Calculated properties

TiNb4 (R-3m, rhombohedral) by DFT (r2SCAN) => lattice constant a 4.706 Å, lattice constant c 13.94 Å, density 7.815 g/cm³, mean distance to the nearest neighbour 2.757 Å
Y3RuNi2 (P4/mmm, tetragonal) by DFT-PBEsol => resistivity times mean free path, ρλ (in the basal plane) 15.67 10⁻¹⁶ Ω m², resistivity times mean free path, ρλ (along c) 10.18 10⁻¹⁶ Ω m², Poisson's ratio (Hill average) 0.315, longitudinal speed of sound in a polycrystal 4.710 km/s, transverse speed of sound in a polycrystal 2.450 km/s, elastic Debye temperature 307.7 K
BaHgAsH (P4/nmm, tetragonal) by DFT (LDA) => lowest optical phonon at the zone centre (negative if imaginary) 46.97 cm⁻¹
Ni2As (P4/nmm), on the lattice of Cu2As by r²SCAN+rVV10 => calculated band gap 0.00 eV
NiSn (P6_3/mmc, hexagonal), in the unit cell of AuSn by DFT-PBEsol => density of states within about 0.2 eV of the Fermi level 0.788 states/eV per atom, mean Fermi velocity 5.162 10⁵ m/s, largest spin moment on one atom 0.000 μB
RbBrF (I4/mmm) by hybrid DFT (HSE06) => volume 27.6 Å³ per atom
Ba3SrSi2S8 (C2, monoclinic) by hybrid DFT (HSE06) => elastic Debye temperature 236.8 K
BaCaW2S8 (I-4, tetragonal) by SevenNet-0+D3(BJ) (machine-learned potential) => volume 25.5 Å³ per atom